- tetragonal RbKBrI (space group #123), neutral Br vacancy defect (Vac(Br)), pure-element reservoirs, 32-atom supercell: DFT-PBEsol E_form 4.0 eV
- monoclinic CaLa2Ru (space group #12), neutral Ru-on-La antisite (Ru(La)) (3-fold site), pure-element reservoirs, 24-atom supercell: DFT-PBEsol E_form 2.1 eV
- orthorhombic K2CdSn (space group #63), neutral Cd vacancy defect (Vac(Cd)), pure-element reservoirs, 32-atom supercell: AM05 (remark: doubtful: it includes the strain energy of another functional's geometry) E_form 1.2 eV
- tetragonal RuPt (space group #129), neutral Ru vacancy defect (Vac(Ru)), 36-site supercell, μ_Ru at the Ru-rich limit: PET-OMAD-S (machine-learned potential) E_form 2.2 eV
- orthorhombic NbW2MoS8 (space group #44), neutral Mo-on-W antisite (Mo(W)), pure-element reservoirs, 24-atom supercell: HSE06+D3(BJ) (remark: doubtful: it includes the strain energy of another functional's geometry) E_form -0.2 eV
- cubic Y4O (space group #221), neutral O vacancy defect (Vac(O)), 35-site supercell, μ_Y at the Y-rich limit: TM (remark: doubtful: it includes the strain energy of another functional's geometry) E_form -0.1 eV
- tetragonal SrCo2Ga2 (space group #139), neutral Co vacancy defect (Vac(Co)), pure-element reservoirs, 25-atom supercell: DFT-HSE06 (remark: doubtful: it includes the strain energy of another functional's geometry) E_form -0.2 eV
- TaNi6Zn (space group P4/mmm), neutral Ni vacancy (next to 8 Ni, 2 Ta and 2 Zn), 32-atom cell, from the pure elements: MACE-MPA-0 (machine-learned potential) E_form 1.7 eV
- orthorhombic CsK2CdF5 (space group #71), neutral F vacancy defect (Vac(F)) (next to 2 Cd), pure-element reservoirs, 36-atom supercell: DFT-PBEsol E_form 5.0 eV
- tetragonal MgNi2In (space group #123), neutral Ni vacancy defect (Vac(Ni)), pure-element reservoirs, 32-atom supercell: r²SCAN-L (remark: doubtful: it includes the strain energy of another functional's geometry) E_form 0.1 eV
- Mg2Ir3Zn3 (space group Amm2), neutral Zn vacancy (12-fold site), 24-atom cell, from the pure elements: r²SCAN-L (remark: doubtful: it includes the strain energy of another functional's geometry) E_form 2.4 eV
- orthorhombic W2VReS8 (space group #44), neutral H interstitial (H(i)), pure-element reservoirs, 24-atom supercell: DFT-r2SCAN (remark: doubtful: it includes the strain energy of another functional's geometry) E_form 1.4 eV
- tetragonal CrSnO4 (space group #119), neutral Cr-on-Sn antisite (Cr(Sn)), pure-element reservoirs, 30-atom supercell: DFT-r2SCAN E_form -0.9 eV
- tetragonal MnCo2Ga3 (space group #123), neutral Co-on-Mn antisite (Co(Mn)), pure-element reservoirs, 24-atom supercell: DFT-PBEsol E_form 0.0 eV
- cubic NbCo4Ni (space group #216), neutral Ni vacancy defect (Vac(Ni)), pure-element reservoirs, 24-atom supercell: DFT-r2SCAN E_form 2.0 eV
- Ti3IrO (space group I4/mcm), neutral O vacancy, 30-atom cell, from the pure elements: DFT-PBEsol E_form 5.9 eV
- trigonal CsNa2Bi (space group #164), neutral Bi vacancy defect (Vac(Bi)), pure-element reservoirs, 32-atom supercell: AM05 (remark: doubtful: it includes the strain energy of another functional's geometry) E_form 2.2 eV
- monoclinic In2GaAl3N6 (space group #6), neutral N interstitial (N(i)), pure-element reservoirs, 24-atom supercell: DFT-HSE06 (remark: doubtful: it includes the strain energy of another functional's geometry) E_form 3.6 eV
- triclinic Mg3Cd4S4Se3 (space group #1), neutral S vacancy defect (Vac(S)) (next to 1 Cd and 3 Mg), pure-element reservoirs, 28-atom supercell: DFT-r2SCAN E_form 4.0 eV
- orthorhombic Ir2AuZn3 (space group #65), neutral Ir vacancy defect (Vac(Ir)), pure-element reservoirs, 24-atom supercell: DFT-PBEsol E_form 0.6 eV
- tetragonal LaCo2BP (space group #107), neutral P-on-B antisite (P(B)), pure-element reservoirs, 25-atom supercell: MACE-MPA-0 (machine-learned potential) E_form -1.0 eV
- Y2Rh3Si (space group R-3m), neutral Si vacancy, 24-atom cell, from the pure elements: DFT-r2SCAN E_form 3.5 eV
- monoclinic SnGe3Te4 (space group #6), neutral H interstitial (H(i)), pure-element reservoirs, 32-atom supercell: rVV10 E_form 1.0 eV
- sodalite-type Cd4Al6O12S, neutral Al-on-Cd antisite (Al(Cd)), pure-element reservoirs, 46-atom supercell: r²SCAN+rVV10 (remark: doubtful: it includes the strain energy of another functional's geometry) E_form -1.6 eV
- triclinic NbW3Al2N6 (space group #1), neutral C interstitial (C(i)), pure-element reservoirs, 36-atom supercell: DFT-PBEsol (remark: doubtful: it relaxed to a cell whose proportions differ from the given one's by over 8%) E_form 1.3 eV
- orthorhombic Cd5ZnSe5Te (space group #25), neutral Se vacancy defect (Vac(Se)) (site 4 of 5), pure-element reservoirs, 24-atom supercell: DFT-r2SCAN E_form 3.0 eV
- In2BiSbTe4 (space group P2/m), neutral In vacancy (site 2 of 2), 32-atom cell, from the pure elements: DFT-PBEsol (remark: doubtful) E_form 0.3 eV
- tetragonal Ti2Ta2Co (space group #139), neutral Co-on-Ta antisite (Co(Ta)), pure-element reservoirs, 25-atom supercell: optB86b-vdW (remark: doubtful: it includes the strain energy of another functional's geometry) E_form -0.8 eV
- tetragonal Hf4GeSi (space group #97), neutral Hf vacancy defect (Vac(Hf)), pure-element reservoirs, 24-atom supercell: vdW-DF-C09 (remark: doubtful: it includes the strain energy of another functional's geometry) E_form 4.5 eV
- orthorhombic Ti4GaC2 (space group #63), neutral Ga-on-Ti antisite (Ga(Ti)) (14-fold site), pure-element reservoirs, 42-atom supercell: r²SCAN-L (remark: doubtful: it includes the strain energy of another functional's geometry) E_form 1.8 eV
- orthorhombic ScZnCrO4 (space group #74), neutral Sc-on-Zn antisite (Sc(Zn)), pure-element reservoirs, 28-atom supercell: DFT-PBEsol E_form -3.0 eV
- cubic TiVFeCo (space group #216), neutral Co-on-vanadium antisite (Co(V)), pure-element reservoirs, 32-atom supercell: PET-OMat-S (machine-learned potential) E_form 0.3 eV